formula, space group, case, method, result
Ag3NO4, P-43m, -, AM05, lowest zone-center optical phonon frequency (negative if imaginary) -53.97 1/cm
CrPd9Ag2, P4/mmm, no spin, r2SCAN, D(E) averaged from about 0.4 eV below to about 0.4 eV above E_F 1.231 states/eV per atom; ΔE vs. ferromagnetic start 1396 meV per Cr atom
RbInI4O12, C2, +1% biaxial strain in the (001) plane, r2SCAN, elastic strain energy 0.284 meV/atom; mean in-plane stress σ_∥ (positive = tensile) 0.485 GPa
Hf3Zr3GeSi2, P-62m, on the lattice of Hf3Ti3GeSi2, PBEsol, elastic tensor component C33 266.1 GPa; elastic tensor component C44 109.9 GPa; Voigt-Reuss-Hill Poisson ratio ν_VRH 0.328; polycrystalline longitudinal elastic wave velocity v_l 5.600 km s⁻¹; v_t (polycrystal) 2.833 km s⁻¹; Debye temperature from elastic constants 368.2 K